1. cubic InSb(110)/cubic Li2S(110) stack: r²SCAN+rVV10 with HSE06 band edges VBO (InSb − Li2S) 1.95 eV, CBO (InSb − Li2S) -2.29 eV
2. fcc Al(111)/triclinic Bi4O7(100), lattice match 2: r²SCAN+rVV10 shortest interfacial contact distance 1.71 Å, interfacial dipole energy -1.59 eV
3. tetragonal Sr4P2O(001)/anti-Ruddlesden-Popper Ca4P2O(001): r²SCAN+rVV10 work of separation per unit area 0.854 J m⁻², shortest interfacial contact distance 2.92 Å, interfacial dipole energy -0.0794 eV
4. P21/c Pb2O3(100) on P4mm BaTiO3(110): r²SCAN+rVV10 with HSE06 band edges VBO (Pb2O3 − BaTiO3) 1.21 eV, CBO (Pb2O3 − BaTiO3) -0.0874 eV